Computed values

According to r2SCAN+rVV10 shifted to the HSE06 gap, Ac3 Cs4 Pm1 S8 (R3̄m, rhombohedral) has a n∞ of 2.10, an electronic part of the relative permittivity (εel) of 4.40, a 589 nm refractive index of 2.19, a birefringence in the long-wavelength limit of 0.067, a birefringence at a wavelength of 589 nm of 0.084 and an Abbe no. of 16.
According to r2SCAN+rVV10 shifted to the HSE06 gap, Nb1 Se4 Tl3 (I4̄3m, cubic) has a n∞ of 2.83, an electronic part of the relative permittivity (εel) of 8.01, a 589 nm refractive index of 3.19, a direct absorption onset at α = 1 μm⁻¹ of 2.62 eV, a computed optical absorption onset relative to Eg of 0.01 eV and a direct absorption onset at α = 10 μm⁻¹ of 2.94 eV.
At the r2SCAN+U shifted to the HSE06 gap level, F4 Ga1 V1 (C2/c, monoclinic) shows a n∞ of 1.83, an electronic part of the relative permittivity (εel) of 3.33, a 589 nm refractive index of 1.94, a birefringence in the long-wavelength limit of 0.071, a birefringence at a wavelength of 589 nm of 0.117 and a direct absorption onset at α = 1 μm⁻¹ of 2.56 eV.
At the r2SCAN shifted to the HSE06 gap level, Nd2 O7 Pd2 (Fd3̄m, cubic) (remark: 4f levels left out) shows a n∞ of 2.62, an electronic part of the relative permittivity (εel) of 6.89, a 589 nm refractive index of 2.86, a direct absorption onset at α = 1 μm⁻¹ of 2.85 eV, a computed optical absorption onset relative to Eg of 0.64 eV and a direct absorption onset at α = 10 μm⁻¹ of 3.18 eV.
At the r2SCAN+rVV10 shifted to the HSE06 gap level, Mn1 Rb1 Sb1 (P4/nmm, tetragonal) shows a n∞ of 2.78, an electronic part of the relative permittivity (εel) of 7.75, a 589 nm refractive index of 3.54, a birefringence in the long-wavelength limit of 0.241, a birefringence at a wavelength of 589 nm of 0.586 and a direct absorption onset at α = 1 μm⁻¹ of 1.79 eV.
According to r2SCAN shifted to the HSE06 gap, Bi1 Ga1 O6 Ru1 (P4₂nm, tetragonal) has a n∞ of 3.07, an electronic part of the relative permittivity (εel) of 9.44, a 589 nm refractive index of 2.64, a birefringence in the long-wavelength limit of 1.063, a birefringence at a wavelength of 589 nm of 0.681 and a direct absorption onset at α = 1 μm⁻¹ of 1.09 eV.
At the r2SCAN+rVV10 shifted to the HSE06 gap level, C₁₁H₉ClN₄O₄ (P1̄, triclinic) shows a n∞ of 1.81, an electronic part of the relative permittivity (εel) of 3.29, a 589 nm refractive index of 1.88, a birefringence in the long-wavelength limit of 0.362, a birefringence at a wavelength of 589 nm of 0.433 and an Abbe no. of 15.
According to r2SCAN+rVV10 shifted to the HSE06 gap, Cd2PbSb2 (P-3m1) has a n∞ of 5.82, an electronic part of the relative permittivity (εel) of 33.9, a 589 nm refractive index of 5.76, a birefringence in the long-wavelength limit of 0.821, a birefringence at a wavelength of 589 nm of 2.240 and a direct absorption onset at α = 1 μm⁻¹ of 0.81 eV.
At the r2SCAN shifted to the HSE06 gap level, Am1 B2 Hf1 O6 (R3̄c, rhombohedral) shows a n∞ of 1.93, an electronic part of the relative permittivity (εel) of 3.74, a 589 nm refractive index of 2.04, a birefringence in the long-wavelength limit of 0.021, a birefringence at a wavelength of 589 nm of 0.017 and a direct absorption onset at α = 1 μm⁻¹ of 2.72 eV.
At the r2SCAN+U shifted to the HSE06 gap level, Ba2 Ni3 O8 (C2/m, monoclinic) shows a n∞ of 2.52, an electronic part of the relative permittivity (εel) of 6.33, a 589 nm refractive index of 2.81, a birefringence in the long-wavelength limit of 0.223, a birefringence at a wavelength of 589 nm of 0.304 and a direct absorption onset at α = 1 μm⁻¹ of 2.50 eV.
According to r2SCAN shifted to the HSE06 gap, B3 K1 O7 Se1 (P2₁/c, monoclinic) has a n∞ of 1.56, an electronic part of the relative permittivity (εel) of 2.44, a 589 nm refractive index of 1.58, a birefringence in the long-wavelength limit of 0.086, a birefringence at a wavelength of 589 nm of 0.092 and an Abbe no. of 51.
At the r2SCAN shifted to the HSE06 gap level, Na3AlF7 (P-1) shows a n∞ of 1.50, an electronic part of the relative permittivity (εel) of 2.25, a 589 nm refractive index of 1.58, a birefringence in the long-wavelength limit of 0.435, a birefringence at a wavelength of 589 nm of 0.613 and a direct absorption onset at α = 1 μm⁻¹ of 3.46 eV.